Computed values

Calculations on an isolated Co adatom on strained Cu(110) (in-plane ε_xx = ε_yy = −3%) with GGA-PBEsol (remark: not checked against measurements) yield a hopping diffusion barrier in the second easiest direction of 1.621 eV and a barrier for exchange with a surface atom of 0.232 eV.